DFT results

vdW-DF3-opt1 run on HfPt2S6 (R-3), sheet, 3 layers finished: EA = 4.9 eV
HISS run on ScIn4N5 (010) (Cm), 5.3 Å thick film finished: EA = 3.6 eV